Calculated properties

orthorhombic Ca8ZnIn2 in Immm, No. 71 | r2SCAN | quadrupole coupling size (In): 116 MHz | highest NQR line (In): 18.9 MHz
monoclinic NiAu2F8 in C2, No. 5 | r2SCAN+U+rVV10 | quadrupole coupling size (Au): 376 MHz | highest NQR line (Au): 190 MHz
tetragonal LiHgPdF6 in P42nm, No. 102 | r2SCAN | quadrupole coupling size (Hg): 151 MHz | highest NQR line (Hg): 84.7 MHz
KAuPSeS2 in C2/m | r2SCAN+rVV10 | quadrupole coupling size (Au): 667 MHz | highest NQR line (Au): 334 MHz
orthorhombic cesium auride in Cmcm, No. 63 | r2SCAN | quadrupole coupling size (Au): 249 MHz | highest NQR line (Au): 133 MHz
tetragonal CoIrPt in I4mm, No. 107 | r2SCAN | quadrupole coupling size (Ir): 90.2 MHz | highest NQR line (Ir): 45.1 MHz | field gradient Vzz (Pt): 6.38 ×10²¹ V/m² | field gradient's asymmetry (Pt): 0.00
orthorhombic RbCoUS3 in Cmcm, No. 63 | r2SCAN | quadrupole coupling size (Co): 45.6 MHz | highest NQR line (Co): 9.78 MHz
Ta2Ni9Ir in P-1 | r2SCAN | quadrupole coupling size (Ir): 261 MHz | highest NQR line (Ir): 132 MHz
Ba2AuGa7 in P-4m2 | r2SCAN | quadrupole coupling size (Au): 120 MHz | highest NQR line (Au): 59.8 MHz
orthorhombic LaYNiIr in Amm2, No. 38 | r2SCAN | quadrupole coupling size (Ir): 277 MHz | highest NQR line (Ir): 153 MHz
hexagonal MgHf2Zn6 in P6/mmm, No. 191 | r2SCAN | quadrupole coupling size (Hf): 1955 MHz | highest NQR line (Hf): 419 MHz | field gradient Vzz (Zn): -6.67 ×10²¹ V/m² | field gradient's asymmetry (Zn): 0.47 | quadrupole coupling size (Zn): 19.7 MHz | highest NQR line (Zn): 5.67 MHz
triclinic LiAuI6 in P-1, No. 2 | r2SCAN+rVV10 | quadrupole coupling size (Au): 99.9 MHz | highest NQR line (Au): 52.4 MHz
Sr2IrIn8 in P4/mmm | r2SCAN | quadrupole coupling size (Ir): 11.6 MHz | highest NQR line (Ir): 5.80 MHz
Cs2CeHgCl6 in Pmmn | r2SCAN+rVV10 | quadrupole coupling size (Hg): 41.8 MHz | highest NQR line (Hg): 23.4 MHz
trigonal Ba6RhPd in P-31c, No. 163 | r2SCAN | quadrupole coupling size (Pd): 5.03 MHz | highest NQR line (Pd): 1.51 MHz
orthorhombic BaAuGa2Sn in Imm2, No. 44 | r2SCAN | quadrupole coupling size (Au): 98.0 MHz | highest NQR line (Au): 55.1 MHz
CsHgScTe3 in Cmcm | r2SCAN+rVV10 | quadrupole coupling size (Hg): 112 MHz | highest NQR line (Hg): 61.5 MHz
tetragonal La2Cu4AuGe3 in P-4m2, No. 115 | r2SCAN | quadrupole coupling size (Au): 308 MHz | highest NQR line (Au): 154 MHz
monoclinic La8Cu2Au in C2/m, No. 12 | r2SCAN | quadrupole coupling size (Au): 93.8 MHz | highest NQR line (Au): 49.1 MHz
tetragonal Zr2OsPdSb2 in I-42d, No. 122 | r2SCAN | quadrupole coupling size (Os): 25.8 MHz | highest NQR line (Os): 12.9 MHz
rhombohedral Sr2Au6AlSi in R-3m, No. 166 | r2SCAN | quadrupole coupling size (Au): 274 MHz | highest NQR line (Au): 141 MHz
wurtzite-stannite Cu2HgGeS4 in Pmn21, No. 31 | r2SCAN | quadrupole coupling size (Hg): 49.6 MHz | highest NQR line (Hg): 26.4 MHz | field gradient's asymmetry (Ge): 0.04
hexagonal PdCu6Au in P-6m2, No. 187 | r2SCAN | quadrupole coupling size (Au): 57.8 MHz | highest NQR line (Au): 28.9 MHz
La2CuAu in Amm2 | r2SCAN | quadrupole coupling size (Au): 327 MHz | highest NQR line (Au): 164 MHz
tetragonal BaIr2Si2 in I4/mmm, No. 139 | r2SCAN | quadrupole coupling size (Ir): 216 MHz | highest NQR line (Ir): 108 MHz
B11 TiAu | r2SCAN | quadrupole coupling size (Au): 263 MHz | highest NQR line (Au): 131 MHz
triclinic Sc4MnZn in P-1, No. 2 | r2SCAN | quadrupole coupling size (Zn): 5.24 MHz | highest NQR line (Zn): 1.49 MHz
orthorhombic CuAuAl2Te4 in Pmn21, No. 31 | r2SCAN+rVV10 | quadrupole coupling size (Au): 108 MHz | highest NQR line (Au): 58.0 MHz
tetragonal Sc2MnIr3Si4 in P-4m2, No. 115 | r2SCAN | quadrupole coupling size (Mn): 13.9 MHz | highest NQR line (Mn): 4.13 MHz
trigonal CH6Cl3HgN in P32, No. 145 | r2SCAN+rVV10 | quadrupole coupling size (Hg): 369 MHz | highest NQR line (Hg): 185 MHz
LaIr3Pd2 in P6/mmm | r2SCAN | quadrupole coupling size (Ir): 237 MHz | highest NQR line (Ir): 119 MHz
PdPt4Au2 in Cmmm | r2SCAN | quadrupole coupling size (Au): 34.4 MHz | highest NQR line (Au): 17.7 MHz